First-principles data

Na7Sr8Mn8TlH48 (No. 44) by HSE06 => theoretical E_gap 2.4 eV
calcium ethanedioate (No. 53) by r²SCAN => formation energy -2.0 eV per atom; vs measured: CaC2O4 (phase not stated): formation enthalpy -1360.6 kJ/mol (single crystal, 298 K)
face-centered cubic metallic lead by r²SCAN => formation energy 0.0 eV per atom
barium gallium nitride (Ba3Ga3N5) (No. 15) by G0W0 with spin-orbit coupling => theoretical E_gap 2.6 eV
Heusler ScPd2Ga by r²SCAN => crystal elongation from the Wulff construction 1, flatness of the Wulff polyhedron 1, weighted surface energy of the Wulff shape 1.295 J m-2, energy of formation of a 5 nm nanocrystal -0.715 eV per atom, Wadell sphericity of the Wulff polyhedron 0.92
zirconium manganese telluride (Zr6MnTe2) (No. 189) by r²SCAN => formation energy -0.5 eV per atom
Ba24MnSi7O40 (No. 119) by r2SCAN0 => density 5.84 g cm⁻³, energy above the convex hull of competing phases 7 meV/atom
hafnium aluminum nitride (Hf5Al3N) (No. 193), (11-21) surface by r²SCAN => surface energy γ 2.1 J m-2
TiSn7O16 (Immm), Cr on Sn's site by r2SCAN, against HSE06's band edges => defect donor level below the conduction band edge 2.29 eV, acceptor level position above E_v 2.17 eV, ionization energy of the deepest defect level, measured from the nearer band edge 1.22 eV
Zr2CoCuSn2 (P-4m2) by r²SCAN => bulk modulus K 125 GPa
barium lutetium niobium oxide (Ba2LuNbO6) (No. 225) by HSE06 => total magnetic moment per atom 0.0 μB per atom
potassium copper chloride (K2CuCl5) (No. 62), (111) surface by r2SCAN+rVV10 (remark: perhaps lowered by a distortion) => surface energy γ 0.2 J m-2